DFT results

| Crystal | Symmetry | System | Functional | Remark | Result |
|---|---|---|---|---|---|
| α-aluminum oxide | - | Cd at the Al position, q = -1, w/o free-carrier scattering, directional avg. | r2SCAN + T-matrix and Boltzmann transport | this method missed its lab check on dopants that give free carriers; the defect's scattering is probably a little low; may not be converged in the phonon mesh | 300 K lattice thermal conductivity at a defect density of 1E17 cm-3 39.5 W/mK; lattice thermal conductivity at 300 K for a defect concentration of 1 × 10¹⁸ cm⁻³ 39.2 W/mK; κph (T = 300 K, n_def = 1 × 10¹⁹ cm⁻³) 37.0 W/mK; lattice thermal conductivity κL (300 K, 1e20 defects/cm³) 28.0 W/mK; lattice part of the thermal conductivity at 300 K with 1 × 10²¹ defects per cm³ 13.2 W/mK |
| zinc-blende Ge0.5Si0.5 | - | La at the Ge position, 1×10²⁰ cm⁻³ of off-center lanthanum in the -1 charge state, interstitial-like with an adjacent vacancy, ordered host model, no scattering by free electrons or holes | HSE06 (partly with r2SCAN force constants) + T-matrix and Boltzmann transport | the same calculation in r2SCAN missed its lab check on dopants that give free carriers; from a small supercell, whose images affect the defect strongly; the real, disordered material conducts heat much less well; rough, as an atom is too loosely held to be harmonic | LTC at 300 K with a 20 nm boundary MFP 5.98 W/mK; LTC at 300 K with a 100 nm boundary MFP 9.56 W/mK; LTC at 300 K with a 1000 nm boundary MFP 12.7 W/mK |
| cubic aluminum antimonide | - | H interstitial, 1×10²⁰ cm⁻³ of defects in the -1 charge state, neglecting phonon-carrier scattering | r2SCAN + T-matrix and Boltzmann transport | this method missed its lab check on dopants that give free carriers; the defect's scattering is probably a little low | LTC at 300 K with the defect modelled as massless and altering only the interatomic force constants 27.4 W/mK |
| cubic boron arsenide | #216 | C at the As position, 1×10²⁰ cm⁻³ of defects in the -1 charge state, neglecting phonon-carrier scattering | r2SCAN + T-matrix and Boltzmann transport | this method missed its lab check on dopants that give free carriers | LTC at 300 K with a 20 nm boundary MFP 19.5 W/mK; LTC at 300 K with a 100 nm boundary MFP 56.4 W/mK; LTC at 300 K with a 1000 nm boundary MFP 131 W/mK |
| 3C-SiC | F-43m | N on C's site, charge +1, no free-carrier scattering, 1e20 defects/cm³ | r2SCAN + T-matrix and Boltzmann transport | this method missed its lab check on dopants that give free carriers; the defect's scattering is probably a little low; the change in the bonds probably reaches beyond the atoms calculated | LTC at 300 K with a 20 nm boundary MFP 37.1 W/mK; LTC at 300 K with a 100 nm boundary MFP 110 W/mK; LTC at 300 K with a 1000 nm boundary MFP 266 W/mK |
| 2H-aluminum nitride | - | C at the Al position, 1E20 defects/cm3 of charge -1, C relaxes away from the ideal site, no phonon scattering by carriers, direction-averaged | r2SCAN + T-matrix and Boltzmann transport | this method missed its lab check on dopants that give free carriers | κ_lat at 300 K with the defects modeled as pure mass disorder 300 W/mK |
| diamond-cubic germanium | #227 | substitutional Mo, neutral charge state, spin moment 2 μB, defect density 1×10²⁰ cm⁻³ | HSE06 (partly with r2SCAN force constants) + T-matrix and Boltzmann transport | the same calculation in r2SCAN missed its lab check; leaves out scattering by the defect's spin or reorientation; from a small supercell, whose images affect the defect strongly | κ_lat at 300 K with the defects modeled as pure mass disorder 63.9 W/mK; lattice thermal conductivity at 300 K with defect scattering from force-constant changes only 44.0 W/mK |
| α-gallium(III) oxide | #167 | Mo at the Ga position, charge state +3, free-carrier scattering neglected, defect concentration 1 × 10²⁰ cm⁻³, directionally averaged | r2SCAN + T-matrix and Boltzmann transport | this method missed its lab check on dopants that give free carriers; the defect's scattering is probably a little low; the change in the bonds probably reaches beyond the atoms calculated | LTC at 300 K with a 20 nm boundary MFP 5.13 W/mK; LTC at 300 K with a 100 nm boundary MFP 7.58 W/mK; LTC at 300 K with a 1000 nm boundary MFP 11.1 W/mK |